Computed values

1. Ag8Tl [I4/mmm]: r²SCAN+rVV10 formation energy 0.03 eV/atom
2. Pb2Zn5S7 [R3m]: PBEsol+D3(BJ) (remark: doubtful: it includes the strain energy of another functional's geometry) formation energy -0.67 eV/atom
3. gold monosulfide [P6_3/mmc]: rev-vdW-DF2 formation energy 0.21 eV/atom
4. Zr4CuIn3 [P4/mmm]: PBEsol formation energy -0.33 eV/atom